Simulation summary

Crystal, Space group, Functional, ΔH_f [eV/atom]
Si2CO2, C2, r²SCAN+rVV10, -1.88